Calculated properties

Calculations on AuFeSr2O6 (R-3, no. 148) with r2SCAN (remark: not the ground state) yield a volume of 12.3 Å³/atom.
Calculations on Y4ZnC2Bi (P-6m2, no. 187) with r2SCAN yield a volume of 21.9 Å³/atom.
Calculations on Ga3Cd2ZnV (C2/m, no. 12) with PET-MAD-S 1.6 (machine-learned potential) yield a volume of 17.8 Å³/atom.
With PBEsol, we obtain for Al2Ga4N3As2P (R3, no. 146) a volume of 15.9 Å³/atom.